Computed values

| formula | space group | case | theory | remark | result |
|---|---|---|---|---|---|
| cubic Y2O3 | Ia-3 | vacancy of O, charge +1, spin 1/2, about C1 symmetry, nucleus: Y with 5 O at 2.18 to 2.30 Å, 4.25 Å from the atom with the most spin | DD-PBE0 on HSE06 geometries | hardly checked against measurements for such a metal; the orbital term is left out, and may be large; the isotropic part lacks core polarization | A<sub>iso</sub>(⁸⁹Y) -56.4 MHz; anisotropic ⁸⁹Y hyperfine parameter b (A∥ = a + 2b) -4.30 MHz |
| bare W(110) surface versus an amorphous Si<sub>3</sub>N<sub>4</sub> surface with 4.3 NH<sub>2</sub> per nm² and 4.3 NH per nm² | - | initial uptake of tetraisopropoxohafnium after the inhibitor acetylacetone (enol) (100 Pa; a full layer wherever it stays), p<sub>precursor</sub> = 10 Pa | transition-state theory on optB88-vdW//r2SCAN+rVV10 (no better than guessing on published processes) | r2SCAN+rVV10 missed its lab check on sticking probabilities; first steps on ideal surfaces, not a film's selectivity; one patch of a glass that a learned potential made; the slab has a lower form; this approach missed its lab check on selectivity; uptake on W(110) may be too high | log10 of the ratio of the uptake rate on W(110) to that on Si<sub>3</sub>N<sub>4</sub> at 250 °C 27.4; log10 of the ratio of the uptake rate on W(110) to that on Si<sub>3</sub>N<sub>4</sub> at 350 °C 23.0 |
| ZrO<sub>2</sub> in the tetragonal P42/nmc phase with 6.25% lanthanum and 6.25% niobium substitution on the cation sublattice | - | 0 GPa, Zr<sub>28</sub>La<sub>2</sub>Nb<sub>2</sub>O<sub>64</sub> quasirandom supercell, single configuration | r2SCAN+rVV10 | - | Q<sub>Bader</sub>(La), mean 2.16 e; Q<sub>Bader</sub>(Zr), mean 2.70 e; Q<sub>Bader</sub>(Nb), mean 2.83 e; Q<sub>Bader</sub>(O), mean -1.34 e |
| F_O defect in a-Ga-Zn-O (Ga/Zn = 5/1) | - | on a threefold-coordinated O site with Ga neighbors at 1.83, 1.86 and 1.93 Å in the pristine host | HSE06 | a learned potential made the glass; not checked against measurements; one site in one model | ΔE for filling V_O with ½F<sub>2</sub> (q = 0 → +1, E<sub>F</sub> = E<sub>CBM</sub>, negative if favorable) -3.39 eV; ΔE for filling V_O with ½F<sub>2</sub> (q = +2 → +1, E<sub>F</sub> = E<sub>CBM</sub>, negative if favorable) -5.60 eV |
| nitrogen-on-oxygen substitutional defect in amorphous indium-gallium-zinc oxide (In:Ga:Zn molar ratio of 2:1:2) | - | in place of an O atom that was bonded to Ga at 1.78 and 1.91 Å and In at 2.15 Å, Fermi level at the bottom of the conduction band, with 1/2 N<sub>2</sub> and 1/2 O<sub>2</sub> as references | r²SCAN | a learned potential made the glass; not checked against measurements, and a related check on crystals missed; one site in one model | formation energy in charge state +1 5.23 eV; formation energy in charge state -1 4.70 eV |
| an O vacancy with added H near the interface of amorphous Al2O3 on amorphous InGa3Zn2O8 | - | 1.2 Å into the amorphous Al2O3 from interface 1 | HISS | one site in one model; one charge is only metastable; the same calculation in HSE06 missed its lab check | Fermi level above the amorphous InGa<sub>3</sub>Zn<sub>2</sub>O<sub>8</sub> VBM at which charge states +1 and 0 have equal formation energy 5.38 eV; Fermi level above the amorphous InGa<sub>3</sub>Zn<sub>2</sub>O<sub>8</sub> VBM at which charge states +1 and -1 have equal formation energy 4.74 eV; Fermi level above the amorphous InGa<sub>3</sub>Zn<sub>2</sub>O<sub>8</sub> VBM at which charge states 0 and -1 have equal formation energy 4.10 eV |
| amorphous InGaZnO4 of low density (5.53 g/cm³) | - | Ga atom (neighbours O at 1.84, 1.87, 1.88 and 1.90 Å; nearest metal Zn at 3.21 Å; 4.65 Å from the defect) at an O vacancy (charge +1; the missing O was bonded to 1 In, 1 Ga and 1 Zn; nearest metals Ga at 1.9 Å, In at 2.1 Å, Zn at 2.7 Å, Zn at 2.8 Å and Zn at 3.4 Å) | LAK on r2SCAN geometries | not checked against measurements; a learned potential made the glass; it may ionize in a larger cell; the isotropic part lacks core polarization; this form is never the stable one in HSE06 | A<sub>iso</sub>(⁶⁹Ga) 79.5 MHz; smallest-magnitude principal component of the ⁶⁹Ga HFC tensor 77.0 MHz; ⁶⁹Ga hyperfine tensor eigenvalue of second-largest magnitude 77.3 MHz; ⁶⁹Ga hyperfine coupling A<sub>zz</sub> (largest-magnitude principal value) 84.3 MHz |
| diamond cubic Si | - | point defect Ag<sub>Si</sub>, charge -1, spin 1, about C3v symmetry, nucleus: Si with 4 Si at 2.36 Å, 7.69 Å from the atom with the most spin, mean of 6 alike | HSE06 | the ground state is unsure | Voronoi spin population of the atom 0.014 electrons; site-projected net spin of s character (PAW sphere) 0.001 electrons; PAW-sphere p spin population of the atom 0.006 electrons |